DFT results

Compound  Symmetry  Case  Functional  Remark  Result
h-BN-like Al0.67Sc0.33N with 8.33% La substitution on the cation sublattice, layers constrained to be planar  -  lattice-matched in plane to wurtzite (0001), biaxially strained by +2%, one SQS supercell (Al28Sc16La4N48)  r²SCAN+rVV10  not checked against measurements  relative energy (wurtzite film = 0) 193.8 meV per formula unit
ε1-copper germanide  -  with b the longer of the a and b axes  DFT (PBEsol)  not checked against measurements  electron-phonon coupling parameter 0.292; electron–phonon transport coupling parameter λtr for current along a 0.309; transport e-ph coupling strength in the b direction, λtr,b 0.308; c-axis transport electron–phonon coupling constant 0.316; logarithmic average phonon frequency ω_log 14.9 meV
O vacancy that has trapped two H in amorphous Ga2O3  -  site mean, EF set to the CBM, μ values = ½E(O2) and ½E(H2)  hybrid DFT (HSE06)  a learned potential made the glass; not checked against measurements  E_f (q = +2) 4.87 eV; E_f (q = 0) 4.46 eV
amorphous In-Ga-Zn oxide (In:Ga:Zn = 10:1:1)  -  O atom (bonded to 4 In; 2.87 Å from the defect) at interstitial H (charge -1; as H on metal; nearest metals In at 1.8 Å, In at 2.1 Å, In at 2.9 Å, In at 2.9 Å and In at 3.2 Å)  HSE06 on r²SCAN geometries  such values missed their lab check; a learned potential made the glass; usually not the lowest form at this charge  ¹⁷O C_Q -1.81 MHz
low-density amorphous InGaZnO4 (5.24 g/cm³)  -  O atom (bonded to 2 Ga and 1 Zn; 3.67 Å from the defect) at interstitial H (charge -1; as H on metal; nearest metals In at 1.7 Å, Ga at 2.7 Å, Zn at 3.0 Å, Zn at 3.3 Å and Ga at 3.5 Å)  LAK on r²SCAN geometries  such values missed their lab check; a learned potential made the glass; usually not the lowest form at this charge  ¹⁷O C_Q 4.62 MHz
Ru(0001) with a quarter monolayer of atomic oxygen adsorbed at hcp hollows in a (2×2) arrangement  -  F atom (in a molecule with no bond to the surface; bonded to Cl; F-Cl 1.67 Å) of intact adsorbed ClF3, adsorbate coverage of 0.99 per nm²  r²SCAN ΔSCF on r²SCAN+rVV10 geometries  not checked against measurements; partly dissociated, with a bond stretched by over 18%; at best metastable, as a reacted form is lower  initial-state part of the F 1s shift (relative to F bonded to Cl in gaseous ClF3, 1.71 Å from its heavy neighbour, after adding the adsorbate-free surface's work function) 0.84 eV
amorphous indium gallium zinc oxide (In:Ga:Zn = 2:1:1 in atomic ratio) with interstitial hydrogen  -  realization no. 5 of the 171-atom cell, electron chemical potential at the CBM, atomic reference ½H2  HSE06 (relaxed in HSE06)  a learned potential made the glass; not checked against measurements  formation energy at the most stable site in charge state +1 -1.41 eV; lowest formation energy over sites at charge -1, considering only hydride configurations at -1 0.86 eV
gas-phase dissociation Ru(CO)4(CNMe)⁻ (in loosely held pieces) → Ru(CO)3(CNMe)⁻ + CO  -  CNMe: methyl isocyanide  ωB97M-V//ωB97X-D3(BJ)  not checked against measurements  0 K dissociation energy 0.74 eV
Zr(NEtMe)4 adsorbed on hydroxylated α-Al2O3(0001), with 15.3 bridging OH per nm²  -  molecular adsorption, coverage 0.73 nm⁻²  r²SCAN+rVV10  -  net atoms-in-molecules (Bader) charge on the adsorbate 0.09 e; adsorption-induced vacuum level shift 0.21 eV
*AlH(CH3)2F → *AlH(CH3)2 + *F on Al3Ti(110) (Al-terminated)  -  -  r²SCAN+rVV10//rev-vdW-DF2  this method puts whole depositions too far uphill  surface reaction energy ΔE, each adsorbate in its own cell 0.25 eV
ZB gallium arsenide  -  complex of a gallium vacancy and an arsenic vacancy (V_Ga–V_As), charge -1, spin 1/2, about Cs symmetry, nucleus: Ga with 3 As at 2.47 Å, with the most spin  hybrid DFT (HSE06)  this charge is never the stable one; the isotropic part lacks core polarization  smallest-magnitude principal value of the ⁶⁹Ga hyperfine tensor 1056 MHz; ⁶⁹Ga A-tensor eigenvalue of intermediate magnitude 1058 MHz; largest-magnitude principal value of the ⁶⁹Ga hyperfine tensor 1284 MHz
H2O + Ge(SiH3)4 → Ge(OH)(SiH3)3 + SiH4 (in water)  -  un-ionized molecules at 1 M in pure water, without explicit solvation  r²SCAN-D4/SMD//B3LYP-D4  checked against only a few measurements  G(products) − G(reactants) at 25 °C 20.3 kJ mol⁻¹
alpha-quartz silica  -  substitutional aluminum impurity at the silicon site (Al_Si), charge +1, spin 1, about C2 symmetry, nucleus: Si with 4 O at 1.60 to 1.63 Å, 3.87 Å from the atom with the most spin, mean of 2 alike  PBEsol on HSE06 geometries  HSE06, which gave the structure, may spread the hole too far  net unpaired spin inside the atomic Voronoi polyhedron -0.001 electrons
missing N atom near the SiO2-on-Si3N4 interface  -  at a depth of 3.6 Å in amorphous Si3N4 from interface 2, 3-fold coordinated by Si  hybrid DFT (HSE06)  one site in one model  total spin magnetization in charge state -1 0.00 μB; R_min(Si-Si) across the vacancy (charge -1) 3.03 Å
gas-phase ion-pair formation e⁻ + HfCp(NMe2)3 → Hf(NMe2)3⁺ + Cp⁻ + e⁻  -  -  ωB97M-V//ωB97X-D3(BJ)  not checked against measurements  minimum energy thermochemically required for the reaction at 0 K 7.91 eV
ScOsGe  P-62m  r2SCAN lattice parameters and atomic positions  LAK + Boltzmann transport with a constant relaxation time  the same calculation in r2SCAN missed its lab check on Hall coefficients for a constant mean free path; a component's sign depends on the scattering that is assumed; may not be converged; so anisotropic that a polycrystal's value can lie far from the mean; numerically unsure, as it hardly conducts in one direction  ordinary Hall coefficient for B ∥ a and ωcτ ≪ 1 at 295 K (RH < 0 for electrons) 10.5 ×10⁻¹⁰ m³/C; normal Hall coefficient at 295 K in a weak magnetic field parallel to c (negative for n-type conduction) 52.2 ×10⁻¹⁰ m³/C; orientationally averaged weak-field ordinary Hall coefficient at 295 K 24.4 ×10⁻¹⁰ m³/C
the aqueous equilibrium [Ga(NH3)5(H2O)]³⁺ + NH3 ⇌ [Ga(NH3)6]³⁺ + H2O  -  -  PBE0-D3(BJ)/SMD//B3LYP-D4 with no outer waters  the same calculation in ωB97M-V/SMD missed its lab check; the method's mean absolute error on like measurements is 8.8 log units  common logarithm of the equilibrium binding constant at 25 °C 4.9
dissociative ionization of gas-phase AlHI by electron impact to give AlI⁺ + H + 2e⁻  -  -  B2GP-PLYP-D3(BJ)//ωB97X-D3(BJ)  not checked against measurements  minimum energy thermochemically required for the reaction at 0 K 10.14 eV
monoclinic (P21/c) HfO2 with La on 12.5% of the cation sites and Ta on 12.5% of the cation sites  -  stress-free, one quasi-random Hf24La4Ta4O64 cell  DFT (LDA)  not checked against measurements  mean optical dielectric constant 5.16
molybdenum disilicide  I4/mmm  self-supporting film (orientation (001), thickness 0.78 nm), 6 atomic layers, Si termination top and bottom, bulk-truncated d12(Si–Mo) = 1.29 Å, ordered Cl adatoms (9.7 nm⁻²) on the top face only, 300 K, I ∥ [110]  PBEsol on rescaled r²SCAN geometries  not checked against measurements; the adsorbed atoms are so close that they probably repel and overlap  conductance per unit width in the ballistic limit 6.28 G₀/nm; ballistic conductance per unit cross-sectional area 0.624 ×10¹⁵ S/m²; ballistic conductance per unit area normalised by its bulk value 5.13; conductivity normalised by its bulk value at the same constant τ 3.17
Si–O bond cleavage in Si(OSiH3)F2-OSiH3 (SiO2 cluster model) by HF with HCl in aqueous solution  -  1 M pre-complexed etchant, +3 explicit H2O, associative route  ωB97M-V/SMD//B3LYP-D4  this method missed its lab check  gas-phase electronic term ΔE‡_gas of the Gibbs energy of activation at 25 °C -22.9 kJ mol⁻¹; implicit solvation contribution to the free energy barrier at 25 °C 0.4 kJ mol⁻¹; zero-point energy contribution to the Gibbs free energy of activation at 25 °C 9.9 kJ mol⁻¹; thermal enthalpy contribution to the Gibbs free energy of activation at 25 °C -1.5 kJ mol⁻¹; activation entropy term −TΔS‡ at 25 °C 61.4 kJ mol⁻¹
adsorbed Cl atom (Cl_ad) on free-standing monolayer 1T-SnS2  -  -  hybrid DFT (HSE06)  such values missed their lab check  (−1/+1) CTL above the VBM 1.65 eV; (−1/+1) CTL below the CBM 0.87 eV; (+1/-1) charge transition level relative to the vacuum level -5.79 eV
an O vacancy in a stack of amorphous HfO2 between Ru(0001) electrodes  -  2.2 Å from the electrode's outer plane at interface 1, at a site bonded to 3 Hf + 1 Ru, 10.5×10¹³ per cm²  DFT (r2SCAN)  one site in one model; includes a wider rearrangement of the stack; only its sign was checked against measurements  electron barrier shift (positive for an increase in effective work function) -0.20 eV
β-silicon nitride  P6_3/m  complex of the hydrogen interstitial and a substitutional titanium impurity at the silicon site (H_i–Ti_Si), charge -1, atom: Si with 4 N at 1.65 to 1.74 Å, 3.0 Å from the defect  r²SCAN ΔSCF  such values missed their lab check; the frozen core may make Si's shifts 10 to 20% too large  ΔBE(Si 2p) vs. defect-free bulk -1.00 eV; initial-state component of the silicon 2p XPS chemical shift, referenced to the defect-free host -0.95 eV; final-state term of the Si 2p CLS (referenced to the defect-free bulk) -0.05 eV
clean (110) facet of Mo  -  reaction Ru(EtCp)(dmpd) → Ru(EtCp)* + dmpd* (Ru(EtCp)(dmpd) = (2,4-dimethylpentadienyl)(ethylcyclopentadienyl)ruthenium), 1.12 nm² supercell  rev-vdW-DF2//r²SCAN+rVV10  r2SCAN+rVV10 missed its lab check on barriers; a higher saddle may lie on the way; crowded by its periodic images; the adsorbed molecule has a nearly broken bond  transition-state energy relative to the adsorbed state 0.84 eV
Co segregated at the Σ5 (310)[001] symmetric tilt grain boundary in fcc Rh  -  area per solute atom of 0.91 nm²  RPBE  only its sign in r2SCAN was checked against measurements  Rice-Wang change in work of separation per solute atom, solute at its most stable site on either fracture surface (negative if embrittling) -0.02 eV
tetragonal barium titanate  P4mm  substitutional ruthenium impurity at the titanium site (Ru_Ti)  hybrid DFT (HSE06)  the perfect host is probably unstable at 0 K; a charge may not be stable  maximum stable charge state 4 e
the first intermediate in the aqueous oxidation of the Ga-As bond of Ga(OH)2(H2O)-AsH2 (a cluster model of GaAs) by H2O2 with H3O⁺  -  3 further explicit waters, etchant at 1 mol/L, its parts already together, multistep oxidation; at this point: with the bond whole and no new group other than water on the metal after the oxidant has split  B3LYP-D4/C-PCM  -  Ga–As(leaving group) distance 2.451 Å
platinum triiodide  C2/c  -  rev-vdW-DF2  -  minimum I-Pt distance 2.650 Å
neutral Ne atom interacting with a neutral As atom in vacuum  -  spin treatment: unrestricted, state: lowest found  scalar-relativistic Hartree-Fock  unlike r2SCAN's  net number of unpaired electrons at 0.25 Å 3; net number of unpaired electrons at 0.3 Å 3; net number of unpaired electrons at 1.8 Å 3
scandium monosilicide (111) surface  Cmcm  outer planes as cut: Sc/Sc/Si/Si at depths of 0.0/0.6/0.7/2.5 Å, axes: 4.0 × 9.9 × 3.7 Å  RPBE//rev-vdW-DF2  not checked against measurements  work function 2.83 eV
tungsten  Im-3m  nitrogen interstitial migration  RPBE + harmonic transition-state theory on rescaled r²SCAN geometries and vibrations  the same calculation in r2SCAN missed its lab check on diffusivities  log10 diffusivity (m²/s, T = 100 °C) -16.6; log10 diffusivity (m²/s, T = 400 °C) -12.3; log10 diffusivity (m²/s, T = 800 °C) -10.3; activation energy for diffusion from the Arrhenius slope at 400 °C 0.72 eV; log₁₀[D₀/(m² s⁻¹)] at 400 °C -6.9